r2SCAN predicts that ZnMnSe2 [P3m1] has a frequency of the highest phonon mode of 251 1/cm, an average phonon frequency of 151 1/cm, a Debye characteristic temperature from the first moment of the phonon spectrum of 290 K, a maximum phonon gap width Δω_max of 0 1/cm, a zero-point energy (ZPE) of 28.1 meV atom⁻¹ and a specific heat cv at 298 K of 0.340 J/g·K.

r2SCAN+rVV10 and r2SCAN predicts that orthorhombic AgYBaTe3 [Cmcm] has an averaged LO-phonon energy ELO of 19 meV.

r2SCAN predicts that wolframite-type NbGaO4 has a frequency of the highest phonon mode of 851 1/cm, a highest long-wavelength LO phonon frequency ωLO of 833 1/cm, an average phonon frequency of 387 1/cm, a Debye characteristic temperature from the first moment of the phonon spectrum of 743 K, a maximum phonon gap width Δω_max of 0 1/cm and a zero-point energy (ZPE) of 72.0 meV atom⁻¹.

r2SCAN+rVV10 gives triclinic C16H20CaO12P2 [P-1] a mean on-site interatomic force constant (IFC) for Ca of 150 N/m, a mean on-site interatomic force constant (IFC) for H of 230 N/m, a mean on-site interatomic force constant (IFC) for C of 794 N/m, a mean on-site interatomic force constant (IFC) for P of 960 N/m and a mean on-site interatomic force constant (IFC) for O of 445 N/m.

r2SCAN+rVV10 gives SbSeI [Pnma] a phonon free energy Fph(50 K) of 18 meV atom⁻¹, a phonon free energy Fph(100 K) of 9 meV atom⁻¹, a phonon free energy Fph(200 K) of -22 meV atom⁻¹, a phonon free energy Fph(298 K) of -64 meV atom⁻¹, a phonon free energy Fph(600 K) of -240 meV atom⁻¹ and a phonon free energy Fph(1000 K) of -532 meV atom⁻¹.

r2SCAN gives hexagonal Gd2OSeF2 [P6_3/m] a phonon free energy Fph(50 K) of 42 meV atom⁻¹, a phonon free energy Fph(100 K) of 40 meV atom⁻¹, a phonon free energy Fph(200 K) of 25 meV atom⁻¹, a phonon free energy Fph(298 K) of 1 meV atom⁻¹, a phonon free energy Fph(600 K) of -114 meV atom⁻¹ and a phonon free energy Fph(1000 K) of -325 meV atom⁻¹.

r2SCAN+U+rVV10 and HSE06 predicts that orthorhombic Re2VO9 [Cmc2_1] has a C44 of 22.0 GPa, a C55 of 25.7 GPa and a C66 of 29.7 GPa.

r2SCAN with spin–orbit coupling gives p-type conduction in hexagonal NaPO3NH3 [P6_3] (remark: The holes are so heavy that they may hop rather than move in bands, which the calculation assumes) a maximum PF/τ at 300 K of 6.1 ×10¹⁰ W/(m K² s), a maximum PF/τ at 600 K of 5.0 ×10¹⁰ W/(m K² s) and a maximum PF/τ at 900 K of 3.7 ×10¹⁰ W/(m K² s).

r2SCAN+U gives monoclinic MnSe2O6 [P2_1/c] (evaluated at temperature T = 600 K) a median group speed of heat-carrying modes in the direction of poorest heat conduction of 1.8 km s⁻¹ and a median τph (heat carriers, lowest-κ direction) of 11 ps.

r2SCAN predicts that monoclinic Na2K4TeO6 [P2_1/c] (evaluated at temperature T = 300 K) has a median mean free path of heat carriers of 7.0 nm, a median velocity of the phonons responsible for heat conduction of 2.3 km s⁻¹ and a median phonon scattering time for heat-carrying modes of 2.7 ps.

r2SCAN with spin–orbit coupling gives p-type conduction in δ-SrSiO3 a thermopower S with 1e+18 carriers/cm³ at 900 K of 748 μV/K, a thermopower S with 1e+19 carriers/cm³ at 900 K of 550 μV/K, a thermopower S with 1e+20 carriers/cm³ at 900 K of 351 μV/K and a thermopower S with 1e+21 carriers/cm³ at 900 K of 146 μV/K.

HSE06 gives trigonal WInLaO6 [P-31c] an ε∞ of 4.17, a refractive index of 2.04, a birefringence Δn of 0.156, a reflectance in the transparent region below the gap of 0.117 and a clamped-ion polarisability of 15.8 Å³ per formula unit.